Computed values

At the r2SCAN meta-GGA level, a neutral vacant Ta site (4-fold site) in Ta5Ge3 (space group #69) (32-atom cell, Ta-rich) (remark: doubtful: it includes the strain energy of another functional's geometry) shows a formation energy of 1.77 eV.
According to DFT (PBE), a neutral lattice vacancy (site 1 of 2) in dhcp palladium (space group #194) (under +1% of biaxial strain in the (0001) plane, 36-atom cell, from the pure elements) has a formation energy of 1.25 eV.